Calculated properties

| Compound | Space group | Case | Theory | Remark | Result |
|---|---|---|---|---|---|
| CuAl2-type Ta₂Ni | - | vanadium on the Ni site, 1 out of 8 | HSE06 | - | average DOS within approximately ±0.4 eV of the Fermi level 0.668 states/eV per atom |
| Th5Pb3 | P63/mcm | Ga substituting for Pb, 1 in 12 | HSE06 | - | average DOS within approximately ±0.4 eV of the Fermi level 0.551 states/eV per atom |
| SnSi3C2Ge2 | Fmm2 | - | EV93 | - | average DOS within approximately ±0.4 eV of the Fermi level 0.249 states/eV per atom |
| In₇N₆As | P1 | - | HSE06 | - | average DOS within approximately ±0.4 eV of the Fermi level 0.044 states/eV per atom |
| BaIr₂Sn₂ | Cmme | Ga on the Sn site (GaSn) (4-fold site), 1 out of 12 | AM05 | - | average DOS within approximately ±0.4 eV of the Fermi level 0.590 states/eV per atom |
| Ta4W3 | I4/mmm | neutral W vacancy (next to 8 Ta), 35-atom cell | r2SCAN+SOC | - | average DOS within approximately ±0.4 eV of the Fermi level 0.837 states/eV per atom |
| Cu₇Al | Fm3̄m | - | HSEsol | - | average DOS within approximately ±0.4 eV of the Fermi level 0.214 states/eV per atom |
| La₆SnP₂Se₃ | P1̄ | neutral vacant P site (VP), cell size N_atoms = 36 | HSE06 | - | average DOS within approximately ±0.4 eV of the Fermi level 0.332 states/eV per atom |
| VWGeSi₃ | P4mm | - | LDA | - | average DOS within approximately ±0.4 eV of the Fermi level 0.324 states/eV per atom |
| Ba₃MnN₃ | P6₃/m | Sr on the Ba site (SrBa), 1 out of 12 | optB88-vdW | - | average DOS within approximately ±0.4 eV of the Fermi level 0.468 states/eV per atom; spin polarisation of the electronic states near the Fermi level 49.84 %; highest spin moment of any atom 0.889 μ_B |
| TiCoSi | P-62m | Au substituting for Si (next to 6 Co and 3 Ti), 11.1% Au | AM05 | doubtful: the average over energy may be far from the value at the Fermi level itself, and can even change the other way | average DOS within approximately ±0.4 eV of the Fermi level 0.766 states/eV per atom |
| InAu₂SbBi₂ | Cm | - | PBEsol | - | average DOS within approximately ±0.4 eV of the Fermi level 0.396 states/eV per atom; Hill-averaged shear modulus G_H 9.70 GPa; E_Hill 27.92 GPa; Poisson's ratio (Hill) 0.439; v_L (polycrystal) 2.841 km s⁻¹; isotropic aggregate V_S 0.939 km s⁻¹ |
| TaFeGe | P-62m | Al substituting for Ge (next to 6 Fe and 3 Ta), 16.7% Al | r²SCAN | doubtful: the cells may be in different spin or electronic states, so their differences needn't come from the stated change | average DOS within approximately ±0.4 eV of the Fermi level 0.475 states/eV per atom; total magnetization of the cell 9.485 μ_B |
| Sn₂SiGe₃ | I4̄m2 | neutral vacant Ge site (VGe) (next to 4 Sn), cell size N_atoms = 30 | PBEsol | - | average DOS within approximately ±0.4 eV of the Fermi level 0.192 states/eV per atom |
| HfZr₂NbN₄ | P4/mmm | Bi on the Zr site (BiZr), 1 out of 8 | optB88-vdW | - | average DOS within approximately ±0.4 eV of the Fermi level 0.348 states/eV per atom |
| iridium monoboride | P6̄m2 | Cl on the B site (ClB), 1 out of 18 | TM | - | average DOS within approximately ±0.4 eV of the Fermi level 0.327 states/eV per atom |
| AuIn2 | Fm-3m | Lu substituting for In, 1 in 16 | MS0 | - | average DOS within approximately ±0.4 eV of the Fermi level 0.329 states/eV per atom |
| L10 VIr | P4/mmm | Mg on the vanadium site (Mg_V), 1 out of 16 | r2SCAN+D3(BJ)-ATM | - | average DOS within approximately ±0.4 eV of the Fermi level 0.987 states/eV per atom |
| TiSnNbS₆ | Cm | Bi on the Sn site (BiSn), doped with 16.7% bismuth | rVV10 | - | average DOS within approximately ±0.4 eV of the Fermi level 0.333 states/eV per atom |
| BaAuZnIn | R3m | - | r²SCAN | - | average DOS within approximately ±0.4 eV of the Fermi level 0.620 states/eV per atom |
| MnRuFeAl | R3m | - | r²SCAN | doubtful | average DOS within approximately ±0.4 eV of the Fermi level 0.664 states/eV per atom; highest spin moment of any atom 2.900 μ_B |
| Fe₅Ni₃B₄ | Amm2 | neutral vacant Fe site (VFe) (site 1 of 4), cell size N_atoms = 36 | PBEsol | - | average DOS within approximately ±0.4 eV of the Fermi level 0.798 states/eV per atom; spin polarisation of the electronic states near the Fermi level -18.92 %; total magnetization of the cell 24.41 μ_B; highest spin moment of any atom 1.881 μ_B |
| Ag3Te | C2/m | neutral Te interstitial, 32-atom cell | HSE06 | - | average DOS within approximately ±0.4 eV of the Fermi level 0.212 states/eV per atom |
| MgHf₃Pd₄ | P4/mmm | neutral vacant Hf site (VHf) (site 3 of 3), cell size N_atoms = 32 | r2SCAN+SOC | - | average DOS within approximately ±0.4 eV of the Fermi level 0.638 states/eV per atom |
| MgTi2Sn | P4/mmm | - | LDA | - | average DOS within approximately ±0.4 eV of the Fermi level 1.032 states/eV per atom |
| ZrIr₂In | I4/mmm | - | r2SCAN+SOC | - | average DOS within approximately ±0.4 eV of the Fermi level 0.253 states/eV per atom |
| Sr3TaGa2O9 | P-3m1 | neutral Sr vacancy (site 1 of 2), 30-atom cell | PBEsol | - | average DOS within approximately ±0.4 eV of the Fermi level 0.626 states/eV per atom |
| Co₃Sn₂S₂ | R3̄m | neutral vacant S site (VS), cell size N_atoms = 28 | WC | - | average DOS within approximately ±0.4 eV of the Fermi level 0.693 states/eV per atom; spin polarisation of the electronic states near the Fermi level 0.10 %; total magnetization of the cell 3.92 μ_B; highest spin moment of any atom 0.776 μ_B |
| Zr₄Ru₇Ge₆ | Im3̄m | neutral antisite Ru on the Ge sublattice (RuGe), cell size N_atoms = 34 | HSEsol | - | average DOS within approximately ±0.4 eV of the Fermi level 0.223 states/eV per atom |
| MnFe₅CoNi₅ | P4mm | Cr on the Fe site (CrFe) (site 4 of 5), doped with 20% chromium | PBEsol+SOC | - | average DOS within approximately ±0.4 eV of the Fermi level 1.049 states/eV per atom; total magnetization of the cell 12.96 μ_B; highest spin moment of any atom 2.467 μ_B; largest orbital moment magnitude on any atom 0.054 μ_B |
| TiPt₃Se₈ | P3̄m1 | neutral F interstitial (Fᵢ), cell size N_atoms = 36 | GFN1-xTB (tight binding) | - | average DOS within approximately ±0.4 eV of the Fermi level 0.392 states/eV per atom |
| Y₂RuFe₃ | P6₃/mmc | - | r²SCAN | - | average DOS within approximately ±0.4 eV of the Fermi level 0.796 states/eV per atom; spin polarisation of the electronic states near the Fermi level -44.83 %; highest spin moment of any atom 2.771 μ_B |